First-principles data

Sc2Sb (P4/nmm, no. 129) by r²SCAN -> absorption of a small sphere in water (400 to 700 nm) 14 μm²/μm³, absorption of a small sphere in water (700 to 1350 nm) 7.3 μm²/μm³
Zr2Mn17 (Cm, no. 8) by r²SCAN -> energy of formation 0.03 eV per atom
PtAuInTe3 (Cmcm, no. 63) by r²SCAN+rVV10 -> colour CIELAB (L*) 81, colour CIELAB (a*) 4, colour CIELAB (b*) -1, colour CIELAB (C*) 4
Zr3Ti3SiAs2 (P-62m) by r²SCAN -> mean interband ε2 from 800 to 2500 nm 36
Tl3Ho3PaS8 (R-3m, no. 166) by r²SCAN+rVV10 (remark: 4f levels left out) -> energy above hull 32 meV/atom, density 6.47 g/cm³, net moment without 4f moments 0.00 μB per formula unit, formation energy with spin-orbit coupling -1.711 eV/atom
Cs3Ag3Bi2 (R-3m, no. 166) by r²SCAN+rVV10 -> field gradient Vzz (Ag) -18.1 ×10²¹ V/m², field gradient's asymmetry (Ag) 0.19, field gradient Vzz (Bi) 17.9 ×10²¹ V/m², field gradient's asymmetry (Bi) 0.00, quadrupole coupling size (Bi) 183 MHz, highest NQR line (Bi) 30.5 MHz
Li2NpS3 (C2/m, no. 12) by r²SCAN -> distance to the next valence band of its spin 0.02 eV
Hf3ZrO8 (I-42m, no. 121) by r²SCAN shifted to the HSE06 gap -> refractive index at long wavelengths 2.11, electronic permittivity 4.47, refractive index at 589 nm 2.15, birefringence at long wavelengths 0.091, birefringence at 589 nm 0.097, Abbe number 48
YNiSb2 (P4/nmm, no. 129) by r²SCAN -> nearest neighbours (Ni–Sb) 2.53 Å, nearest neighbours (Sb–Sb) 3.07 Å, nearest neighbours (Y–Ni) 3.14 Å
HfWMn (Imma) by r²SCAN -> net moment 0.00 μB per atom
Ca3Rh2Pd2As4 (P-3m1, no. 164) by r²SCAN -> wavelength (dip in reflectance) 700 nm, reflectance (dip in reflectance) 40 %
SnTcBr6 (C2/m) by r²SCAN+rVV10 -> energy of formation -0.63 eV per atom
Sc2Co5GaSi2 (P4/mbm, no. 127) by r²SCAN -> quadrupole coupling size (Ga) 9.29 MHz, highest NQR line (Ga) 4.65 MHz, field gradient Vzz (Si) 0.12 ×10²¹ V/m², field gradient's asymmetry (Si) 0.37
TiAsTe4 (C2/m, no. 12) by r²SCAN+rVV10 -> quadrupole coupling size (As) 30.1 MHz, highest NQR line (As) 17.3 MHz
SrLaNi2Ge4 (Amm2, no. 38) by r²SCAN -> unscreened plasma energy of free electrons 4.35 eV, least unscreened plasma energy over polarisations 3.10 eV, lowest plasmon 14.65 eV, sunlight absorbed by an opaque piece 47 %, daylight through a 10 nm film 34 %, width of hyperbolic range 0.00 eV
PdZn5 (Pmmn) by r²SCAN -> absorption of a small sphere in water (400 to 700 nm) 15 μm²/μm³, absorption of a small sphere in water (700 to 1350 nm) 2.5 μm²/μm³
Ba3InP3 (Cmce) by r²SCAN with spin–orbit coupling -> valence spin splitting 0.00 meV, valence spin splitting coefficient α 0.00 eV Å, conduction spin splitting 0.00 meV, conduction spin splitting coefficient α 0.00 eV Å
Rb2CeInBr6 (P21/c, no. 14) by r²SCAN+U -> mean Bader charge (Rb) 0.87 e, mean Bader charge (Ce) 1.98 e, mean Bader charge (In) 0.76 e, mean Bader charge (Br) -0.75 e
TcRu (P-6m2, no. 187) by r²SCAN -> calculated band gap 0.00 eV
RbK2GaAs2 (Ibam, no. 72) by r²SCAN+rVV10 shifted to the HSE06 gap -> refractive index at long wavelengths 2.64, electronic permittivity 6.98, refractive index at 589 nm 3.35, birefringence at long wavelengths 0.132, birefringence at 589 nm 0.382, onset of direct absorption at 1 per μm 1.29 eV
Cs2Li3AlO4 (Ibam) by r²SCAN -> calculated least direct gap 4.78 eV
BaNiSi (P213, no. 198) by r²SCAN -> plasma frequency 2.16 eV, rms Fermi velocity 4.22 ×10⁵ m/s, resistivity times mean free path 44.7 ×10⁻¹⁶ Ω m²
SrB4O6F2 (P-1) by HSE06 -> calculated least direct gap 7.82 eV, calculated band gap with spin-orbit coupling 7.77 eV
V4Ir5Al (P4/mmm, no. 123) by r²SCAN -> states at the Fermi level 0.62 per eV per atom